formula & space group & case & experimental value & functional & remark & result \\
\hline
Pb3GeSn2 & Imm2 & +4.5% biaxial strain in the (010) plane & - & DFT-r2SCAN & - & average DOS within approximately ±0.2 eV of the Fermi level 0.213 states/eV per atom; mean in-plane stress σ∥ (positive = tensile) 2.807 GPa \\
vanadium carbide (VC) & P-6m2 & +2% biaxial strain in the (0001) plane & - & DFT (LDA) & - & average DOS within approximately ±0.2 eV of the Fermi level 1.153 states/eV per atom; mean Fermi speed 2.402 10⁵ m/s; largest on-site spin moment 0.000 μ_B; strain energy per atom 12.24 meV atom⁻¹; mean in-plane stress σ∥ (positive = tensile) 11.06 GPa \\
nickel monosilicide (NiSi) & P4/mmm & - & - & SCAN & - & average DOS within approximately ±0.2 eV of the Fermi level 0.357 states/eV per atom \\
Ru7Cu & P4/mmm & - & - & DFT (LDA) & - & average DOS within approximately ±0.2 eV of the Fermi level 1.725 states/eV per atom \\
InPb4Te5 & I4/mmm & - & - & DFT-PBEsol & doubtful: the k-mesh, or the interpolation on it, may be too coarse & average DOS within approximately ±0.2 eV of the Fermi level 0.162 states/eV per atom \\
RuPdNi2Ge4 & Pm & -2.25% biaxial strain in the (001) plane & - & DFT-PBE & - & average DOS within approximately ±0.2 eV of the Fermi level 0.313 states/eV per atom; strain energy per atom 9.773 meV atom⁻¹; mean in-plane stress σ∥ (positive = tensile) -4.849 GPa \\
simple cubic germanium & - & - & Ge (Fd-3m): shear modulus = 54.8 GPa, Young's modulus = 133 GPa (polycrystal, 298 K) & DFT-PBEsol & - & average DOS within approximately ±0.2 eV of the Fermi level 0.465 states/eV per atom; mean Fermi speed 14.26 10⁵ m/s; polycrystalline shear modulus in the Voigt-Reuss-Hill approximation 24.02 GPa; Hill-averaged Young's modulus 65.39 GPa; stiffness matrix element C11 176.4 GPa; stiffness matrix element C12 29.60 GPa \\
TiMoIr3Co3 & P-4m2 & +1% biaxial strain in the (001) plane & - & PW91 & - & average DOS within approximately ±0.2 eV of the Fermi level 0.683 states/eV per atom \\
Ru9Pt & P-6m2 & at 3 GPa & - & DFT-PBEsol & - & average DOS within approximately ±0.2 eV of the Fermi level 0.841 states/eV per atom \\
HfNbO4 & R-3m & on the lattice of HfTiO4 & - & DFT-r2SCAN & - & average DOS within approximately ±0.2 eV of the Fermi level 0.956 states/eV per atom \\
CrTiHfN3 & I4mm & - & - & WC & - & average DOS within approximately ±0.2 eV of the Fermi level 0.353 states/eV per atom; spin polarization near EF -11.17 %; largest on-site spin moment 2.113 μ_B \\
GaB2N2Sb & Cm & on the lattice of AlB2N2Sb & - & rVV10 & doubtful & average DOS within approximately ±0.2 eV of the Fermi level 0.165 states/eV per atom \\